With r²SCAN, we obtain for the (11-20) surface of PdPtGe in P3m1 (8.1 Å film) a work function of 4.82 eV.

Calculations on the (110) surface of NiZnAl4 in I41/amd (8.2 Å film) with HSE06 yield a work function of 4.47 eV.

Calculations on a (100)-oriented LaAg$_{4}$Al$_{2}$ surface in #139 (7.0 Å thick) with PBEsol yield a work function of 4.00 eV.

Calculations on a (11$\bar{2}$0)-oriented Ti$_{4}$AlC$_{2}$S surface in #187 (4.7 Å thick) with GAM yield a work function of 3.88 eV.

Calculations on a (100)-oriented GdPtSi surface in #109 (8.2 Å thick) with HSE06 yield a work function of 3.63 eV.

With r²SCAN, we obtain for the (001) surface of VMo11 in Immm (6.6 Å film) a work function of 4.81 eV.

With HSE06, we obtain for a (100)-oriented RuCo$_{2}$Cu surface in #119 (3.5 Å thick) (remark: doubtful) a work function of 4.51 eV.

Calculations on a (101)-oriented Pd$_{2}$AgCu$_{3}$ surface in #123 (8.5 Å thick) with HSE06 yield a work function of 4.35 eV.